## Zr4CSb2As (P-3m1), (11-20) surface, thickness t = 3.6 Å
r²SCAN results
work function φ: 4.48 eV

## MgPd2Ga (Fm-3m), (110) surface, thickness t = 8.7 Å
r²SCAN results
work function φ: 4.50 eV